Q: What does r2SCAN meta-GGA give for GaIr3V2 (space group P4/mmm)?
A: The ω_p is 4.11 eV, the Fermi velocity v_F (rms) is 3.95 ×10⁵ m/s, the ρλ is 13.8 ×10⁻¹⁶ Ω m², the smallest intraband plasma frequency is 3.94 eV, the largest principal plasma frequency is 4.19 eV and the ρ_0λ along the best axis is 13.2 ×10⁻¹⁶ Ω m².

Task: estimate the r2SCAN+rVV10 result for TiUCsSe5 (space group Pmma).
Answer: ω_p 2.61 eV, Fermi velocity v_F (rms) 4.54 ×10⁵ m/s, ρλ 49.9 ×10⁻¹⁶ Ω m², smallest intraband plasma frequency 0.24 eV, largest principal plasma frequency 4.40 eV and ρ_0λ along the best axis 21.2 ×10⁻¹⁶ Ω m²